{"compound": "4H-carborundum", "system": "B(C)–P(C) center, 4H polytype, charge +1, spin 1/2, on the quasi-cubic site of C and the quasi-cubic site of C, about C1 symmetry, nucleus: C with 4 Si at 1.88 to 1.90 Å, 3.07 Å from the atom with the most spin", "method": "DD-PBE0 on HSE06 geometries", "A_iso(¹³C) [MHz]": 16.0, "axial component b of the carbon-13 hyperfine tensor (A∥ = a + 2b) [MHz]": 7.85, "integrated spin magnetization in the atom's Voronoi volume [electrons]": 0.073}
{"compound": "Si-O bond-breaking step in wet etching of Zr silicate by aqueous OH⁻ (cluster model SiF3-OZr(OH)3)", "system": "3 additional explicit water molecules, 1 M etchant, associative mechanism", "method": "LC-ωPBE-D3(BJ)/SMD//B3LYP-D4", "remark": "this method missed its lab check; the metal has fewer neighbors than in many solids, so may react far more easily than its film; the metal may hold too few waters; forms with a further bridge, which can be much lower, were left out", "Gibbs free energy barrier at 25 °C (largest rise from the reactants or any preceding minimum) [kJ mol⁻¹]": 45.1, "log10(k_Eyring/s⁻¹) per bond at 25 °C with 1 mol/L etchant": 4.9}